DFT results

formula  space group  theory  onset of direct absorption at 1 per μm [eV]  calculated onset above band gap [eV]  onset of direct absorption at 10 per μm [eV]  direct absorption at 589 nm [per μm]  efficiency of an ideal solar cell 0.5 μm thick by direct absorption [%]
Na5Co2S4Br  I4mm, tetragonal  r2SCAN shifted to the HSE06 gap  3.70  0.09  3.70  0.00  0.5